First-principles data

Crystal	Symmetry	Method	Result
TiV2B6	P6/mmm	DFT (r2SCAN)	absorption cross section per unit volume of a small sphere in water from 400 to 700 nm 15 μm²/μm³; absorption cross section per unit volume of a small sphere in water from 700 to 1350 nm 5.8 μm²/μm³
Ti2MoTc3	P4/mmm	DFT (r2SCAN)	Vzz(Ti) 0.34 ×10²¹ V/m²; titanium electric field gradient (EFG) asymmetry parameter 0.00; unsigned quadrupole coupling constant (QCC) of Ti 2.06 MHz; highest nuclear quadrupole resonance frequency of titanium 0.441 MHz; Vzz(Mo) -0.68 ×10²¹ V/m²; molybdenum electric field gradient (EFG) asymmetry parameter 0.00
LuO(OH)	P21/m	DFT (r2SCAN)	mean Bader effective charge QB of Lu 2.21 e; mean Bader effective charge QB of O -1.39 e; mean Bader effective charge QB of H 0.56 e
Cu5Au	P4/mmm	DFT (r2SCAN)	ωp 8.04 eV; root mean square (RMS) electron velocity on the Fermi surface 10.5 ×10⁵ m/s; ρ·λ 8.37 ×10⁻¹⁶ Ω m²; minimum plasma energy ħω_p 7.80 eV; maximum plasma frequency 8.49 eV; electrical resistivity times electron mean free path (ρ·λ) for transport along the best axis 8.24 ×10⁻¹⁶ Ω m²
Na3UTe4	P2/c	r2SCAN+rVV10	formation energy from the elements -1.0 eV per atom
NbCuGa	I4/mmm	DFT (r2SCAN)	Ga 4p electron count per atom (filled states) 2.5; normalized first moment of the occupied Ga 4p projected density of states about EF -2.99 eV
Ti4W2Ge5	Ibam	DFT (r2SCAN)	reflectivity at 450 nm 47 %; reflectivity at 550 nm 49 %; reflectivity at 633 nm 52 %; reflectivity at 650 nm 52 %
Ir6Zn5Si	Immm	DFT (r2SCAN)	CIELAB lightness L* 71; CIELAB a* -1; color parameter b* -3; chroma C* 4
Rb2PbMgF6	Fm-3m	DFT (r2SCAN)	r²SCAN bandgap excluding SOC 5.74 eV
Sn3S2Cl2	C2/m	r2SCAN+rVV10	formation energy from the elements -0.8 eV per atom
BaCaMgZn	F-43m	DFT (r2SCAN)	reflectivity at 450 nm 53 %; reflectivity at 550 nm 60 %; reflectivity at 633 nm 59 %; reflectivity at 650 nm 59 %
BiScCr2O6	R3	r2SCAN+U	Néel transition temperature 59 K; T_MFA 89 K; Curie–Weiss θ -52 K; bandwidth of the spin-wave dispersion 16 meV; maximum magnon velocity 4.4 km/s
Cs3VO4	Pnma	DFT (r2SCAN)	mean Bader effective charge QB of Cs 0.85 e; mean Bader effective charge QB of V 2.20 e; mean Bader effective charge QB of O -1.19 e
Y5Pt2O12	C2/m	DFT (r2SCAN)	elastic stiffness C11 294 GPa; elastic stiffness C12 97.0 GPa; elastic stiffness C13 110 GPa; elastic stiffness C22 302 GPa; elastic stiffness C23 101 GPa; elastic stiffness C33 244 GPa
Au2P7	C2/m	DFT (r2SCAN)	mean Bader effective charge QB of Au -0.11 e; mean Bader effective charge QB of P 0.03 e
La2Y2CBi2	I4/mmm	r2SCAN+rVV10	imaginary part of the dielectric constant due to interband transitions at 3 eV 10; imaginary part of the dielectric constant due to interband transitions at 5 eV 11